| Crystal | Symmetry | Case | Functional | Remark | Electron affinity χ [eV] | observed |
|---|---|---|---|---|---|---|
| YCN | C2/m | (010) facet, 5.6 Å thick film | PBEsol | - | 2.38 | - |
| tantalum pentoxide | Pmmn | (010) facet, 13.0 Å thick film | PBEsol | - | 4.72 | Ta2O5 (phase not stated): electron affinity = 3.3 eV |
| SnGeSTe | R3m | (11-20) surface, 4.2 Å film | HSE06@PBE | - | 3.61 | - |
| IGZO | R3m | (11-20) facet, 8.3 Å thick film | PBE+D3(BJ) | - | 4.61 | - |
| ordered GaTe0.5Se0.5 | P-3m1 | atomically thin sheet, 3-layer-thick film | PBE+D3(BJ) | doubtful | 4.15 | - |
| tetragonal hafnium oxide | - | (100) facet, 7.2 Å thick film | revPBE | - | 1.91 | HfO2 (phase not stated): electron affinity = 2.7 eV |
| chalcopyrite silver indium telluride | - | (110) facet, 4.6 Å thick film | PBE | - | 3.89 | - |
| ordered In0.5Al0.5As | P3m1 | (11-20) facet, 4.1 Å thick film | HSEsol | - | 3.46 | - |